Relaxed structures from a DFT study of a free-standing (-111) film of 6 cation layers cut from monoclinic (P21/c) ZrO2; bare, doped with 2 La for Zr and 1 O vacancy per 44 Å² cell

They can include metastable forms, forms that only their symmetry keeps from distorting, and reference structures, such as a clean host or a free molecule. Many lattices were held, and may come from another functional. Learned potentials proposed many of the starting structures, and made any amorphous part.

A film (2 La, 47 O and 22 Zr atoms), relaxed in r2SCAN+rVV10:
71
Lattice="6.7597 0 0 3.2553 6.5656 0 0 0 32" pbc="T T F"
O 8.57 4.327 7.004
O 5.579 3.472 7.444
O 0.308 0.124 7.541
Zr 3.574 4.439 7.894
O 3.412 2.321 7.964
O 7.285 6.492 8.116
Zr 5.421 1.519 8.162
Zr 2.092 0.809 8.443
Zr 7.193 4.428 8.428
O 7.39 2.262 8.963
O 5.19 5.386 9.154
O 2.374 4.589 9.494
O 5.178 1.767 10.138
O 2.384 1.069 10.527
O 6.943 4.211 10.738
Zr 7.151 2.012 11.072
Zr 5.423 5.578 11.31
O 3.461 6.53 11.264
Zr 8.899 4.955 11.498
O 4.093 4.03 11.579
Zr 3.889 2.007 11.769
O 7.39 6.366 12.1
O 1.914 2.916 12.275
O 5.826 2.196 12.634
O 5.22 5.925 13.358
O 9.139 5.184 13.724
O 3.667 1.76 13.907
Zr 7.154 6.111 14.253
Zr 2.155 3.171 14.503
O 6.959 4.086 14.491
O 0.819 1.59 14.679
Zr 5.645 2.494 14.671
Zr 3.911 6.13 14.924
O 4.141 3.91 15.264
O 5.414 0.475 15.478
O 5.852 6.405 15.844
O 1.975 3.394 16.513
O 5.846 2.684 16.884
O 3.674 5.858 17.074
Zr 3.892 3.633 17.433
Zr 5.73 0.679 17.704
Zr 2.366 0.024 17.891
O 7.586 5.692 17.886
O 3.845 1.603 18.091
Zr 7.373 3.665 18.094
O 0.871 1.549 18.422
O 5.368 4.597 18.576
O 2.578 3.749 18.969
O 5.874 0.401 19.812
O 2.288 0.18 20.049
O 7.011 3.561 20.237
Zr 7.461 1.456 20.767
La 4.09 1.624 20.819
La 9.063 4.796 21.012
Zr 5.714 4.988 21.155
O 4.264 3.752 21.409
O 7.314 6.09 21.896
O 2.046 2.381 21.984
O 4.111 6.243 22.112
O 6.133 1.936 22.18
O 5.926 4.573 23.322
O 3.992 1.515 23.456
O 8.873 4.639 23.495
Zr 7.348 6.117 23.936
Zr 5.708 2.555 24.039
Zr 2.378 2.656 24.029
Zr 3.991 5.652 24.098
O 5.926 0.336 24.669
O 2.274 0.219 24.768
O 4.045 3.662 24.882
O 7.429 2.723 24.996

A film (2 La, 47 O and 22 Zr atoms), relaxed in r2SCAN+rVV10:
71
Lattice="6.7597 0 0 3.2553 6.5656 0 0 0 32.2" pbc="T T F"
O 8.578 4.413 7.019
O 5.584 3.571 7.457
O 0.314 0.232 7.557
Zr 3.579 4.549 7.91
O 3.419 2.443 8.046
O 4.018 0.035 8.076
Zr 5.424 1.624 8.181
Zr 7.197 4.54 8.44
Zr 2.097 0.911 8.462
O 7.393 2.367 8.988
O 5.198 5.49 9.169
O 2.36 4.758 9.498
O 5.19 1.817 10.163
O 2.384 1.152 10.549
O 6.946 4.306 10.751
Zr 7.149 2.102 11.093
O 0.215 0.063 11.341
Zr 5.424 5.665 11.334
O 4.08 4.114 11.535
Zr 8.899 5.046 11.512
Zr 3.892 2.098 11.785
O 7.394 6.453 12.131
O 1.916 3.01 12.29
O 5.817 2.347 12.646
O 5.237 5.923 13.387
O 9.136 5.242 13.752
O 3.672 1.836 13.913
Zr 7.153 6.175 14.277
Zr 2.159 3.229 14.518
O 7.568 1.648 14.602
O 6.981 4.159 14.612
Zr 5.649 2.558 14.694
Zr 3.902 6.21 14.942
O 4.144 3.971 15.311
O 5.411 0.559 15.497
O 5.837 6.526 15.843
O 2.003 3.275 16.543
O 5.902 2.713 16.922
O 3.678 5.952 17.049
Zr 3.924 3.698 17.447
Zr 5.683 0.729 17.761
O 7.564 5.763 17.786
Zr 2.387 0.118 17.875
O 3.801 1.688 17.975
Zr 7.439 3.728 18.055
O 0.811 1.449 18.549
O 5.448 4.693 18.57
O 2.566 4.191 18.836
O 5.631 0.523 20.037
O 7.277 3.347 20.147
O 2.515 0.408 20.198
O 4.112 3.16 20.684
Zr 0.686 1.37 20.769
La 2.334 4.556 21.086
La 5.676 4.697 21.099
Zr 4.086 1.335 21.328
O 7.435 5.925 22.089
O 6.067 2.073 22.229
O 2.083 2.186 22.155
O 3.945 6.045 22.233
O 4.032 1.376 23.488
O 5.843 4.473 23.63
O 8.877 4.458 23.686
Zr 7.353 5.937 24.068
Zr 2.357 2.436 24.222
Zr 5.705 2.436 24.22
Zr 3.962 5.504 24.215
O 2.237 0.216 24.809
O 5.905 0.225 24.796
O 4.009 3.431 25.059
O 7.407 2.606 25.181
